Calculated properties

| formula | functional | remark | log10 of an upper bound on the high-pressure rate constant in s⁻¹ at 200 °C | log10 of an upper bound on the high-pressure rate constant in s⁻¹ at 300 °C | log10 of an upper bound on the high-pressure rate constant in s⁻¹ at 400 °C |
|---|---|---|---|---|---|
| the gas-phase reaction AsH2I → AsH2 + I | a collision-limit estimate on ωB97M(2)//PBE0-D3(BJ) | not checked against measurements | -6.4 | -2.5 | 0.2 |